| crystal | case | method | remark | result |
|---|---|---|---|---|
| the reaction Al(acac)Cl2* → Al(acac)Cl* + Cl* on Al-terminated NiAl(100) | acac: acetylacetonate | harmonic transition-state theory on RPBE//rev-vdW-DF2 | - | log10 of the reverse reaction rate per site in s⁻¹ at unit coverages and 300 °C 9.8; log10 of the reaction probability per incident gas molecule at 300 °C 0.0 |
| the reaction HCHO* → HCO* + H* on Ru(0001) precovered with 1.3 dmbd per nm² | 1.59 nm² cell, dmbd: 2,3-dimethylbutadiene | harmonic transition-state theory on rev-vdW-DF2 | this method missed its lab check on clean surfaces' barriers; an adsorbed state may be short-lived | log10 of the reverse reaction rate per site in s⁻¹ at unit coverages and 300 °C 8.8 |